First-principles data

* amorphous SiO2 with 4.1 OH per nm², reaction [C8H17O3P]H* + Ru(EtCp)2 → [C8H17O3P]Ru(EtCp)* + EtCpH (Ru(EtCp)2 = bis(ethylcyclopentadienyl)ruthenium) at a full inhibitor layer of octylphosphonic acid (bound by OctPO3H2 + OH* → PC8H18O3* + H2O; 4.1 per nm²), 1.45 nm² cell, gas at 10 Pa: transition-state theory on rev-vdW-DF2//r2SCAN+rVV10 (remark: not checked against measurements; from a constrained structure, not a true saddle; one patch of a glass that a learned potential made; the slab has a lower form; with estimated vibrations) Arrhenius parameter Ea for the rate constant from the adsorbed state at 250 °C 5.64 eV, log10 of the rate constant from the adsorbed state in s⁻¹ at 250 °C -43.3, log10 of the probability of reaction per gas-surface collision at 250 °C -57.1
* amorphous HfO2 with 6.7 F per nm², reaction F* + Hf(MeCp)2Me(OMe) → OMe* + Hf(MeCp)2MeF (Hf(MeCp)2Me(OMe) = methoxo(methyl)bis(methylcyclopentadienyl)hafnium), 1.19 nm² cell, gas at 10 Pa: transition-state theory on HSE06-D3(BJ)//r2SCAN+rVV10 (remark: r2SCAN+rVV10 missed its lab check on sticking probabilities; one patch of a glass that a learned potential made; the saddle may be that of another motion; the slab has a lower form) Arrhenius parameter Ea for the rate constant from the adsorbed state at 250 °C 1.01 eV, log10 of the rate constant from the adsorbed state in s⁻¹ at 250 °C 2.6, common logarithm of the rate coefficient for the reverse process (per second) at 250 °C 7.7, log10 of the probability of reaction per gas-surface collision at 250 °C 0.0
* bare tungsten(110), reaction [C2H6N]* + AlMe3 → Me* + [C2H6N]AlMe2 (AlMe3 = trimethylaluminium) at a full inhibitor layer of bis(dimethylamino)dimethylsilane (bound by SiMe2(NMe2)2 → SiC4H12N* + C2H6N*; 1.3 per nm²), 1.48 nm² cell, gas at 10 Pa: transition-state theory on optB88-vdW//r2SCAN+rVV10 (remark: not checked against measurements; from a constrained structure, not a true saddle; the top may be a constrained point on the way into the layer; with estimated vibrations) Arrhenius parameter Ea for the rate constant from the adsorbed state at 250 °C 0.40 eV, log10 of the rate constant from the adsorbed state in s⁻¹ at 250 °C 5.9, log10 of the probability of reaction per gas-surface collision at 250 °C -5.5
* clean (100) surface of TiN, reaction [CH3S]* + Mo(CO)6 → [CH3S]Mo(CO)5* + CO at a full inhibitor layer of methanethiol (bound by MeSH → CH3S* + ½ H2; 6.2 per nm²), less one molecule per cell,, 1.78 nm² cell, gas at 10 Pa: transition-state theory on rev-vdW-DF2//r2SCAN+rVV10 (remark: not checked against measurements; with estimated vibrations) Arrhenius parameter Ea for the rate constant from the adsorbed state at 250 °C 1.53 eV, log10 of the rate constant from the adsorbed state in s⁻¹ at 250 °C -4.2, common logarithm of the rate coefficient for the reverse process (per second) at 250 °C 8.5, log10 of the probability of reaction per gas-surface collision at 250 °C -18.7